ωB97M-V//ωB97X-D3(BJ) gives W⁺ formation from W(C6H6)⁺ via C6H6 loss in the gas phase (remark: not checked against measurements) a dissociation energy D_0 of 3.70 eV.

ωB97M-V//ωB97X-D3(BJ) gives the gas-phase dissociation RuCpEt⁻ → RuEt + Cp⁻ (remark: not checked against measurements; a species has a lower, rearranged form) a dissociation energy D_0 of 2.86 eV.